DFT results

Ta2WMo2 (010) surface [No. 8], 9.1 Å film
functional: PET-OMat-S (machine-learned potential)
surface energy: 2.74 J/m2

HfTiSi2 (010) surface [No. 11], 7.3 Å film
functional: DFT-LDA
surface energy: 2.23 J/m2

GeSiO4 [I41md], (110) surface, 6.5 Å film
functional: DFT-LDA
remark: doubtful: it includes the strain energy of another functional's geometry
surface energy: 1.45 J/m2

GaAlAs2 (010) surface [No. 8], 8.0 Å film
functional: PET-MAD-S 1.6+D3(BJ) (machine-learned potential)
surface energy: 0.83 J/m2

monoclinic hafnium oxide (010) surface [No. 14], 10.3 Å film
functional: GGA-PBEsol
remark: doubtful: the cell's symmetry or starting geometry may have kept it from a lower structure
surface energy: 2.71 J/m2

magnesium silver antimonide (110) surface [No. 216], 4.6 Å film
functional: r²SCAN
remark: doubtful: it includes the strain energy of another functional's geometry
surface energy: 0.64 J/m2

Ge4SiC3 (11-20) surface [No. 156], 5.0 Å film
functional: GGA-PBE
surface energy: 0.77 J/m2

BaSrO2 (110) surface [No. 123], 5.4 Å film
functional: PBE+rVV10L
remark: doubtful: it includes the strain energy of another functional's geometry
surface energy: 0.44 J/m2

zinc-blende GaAs [F-43m], (110) surface, 8.2 Å film
functional: revPBE+D3
remark: doubtful: it includes the strain energy of another functional's geometry
surface energy: 0.82 J/m2
experimental value: surface energy = 0.76 J/m² (single crystal, (110) face, double cantilever beam)

CsCl-type IrGa [Pm-3m], (110) surface, 8.7 Å film
functional: r²SCAN
remark: doubtful: it includes the strain energy of another functional's geometry
surface energy: 1.35 J/m2

NaTmO2 (001) surface [No. 141], 7.7 Å film
functional: GGA-PBE
surface energy: 0.69 J/m2

TiTaNb2C4 (110) surface [No. 99], 4.4 Å film
functional: GGA-PBEsol
surface energy: 1.95 J/m2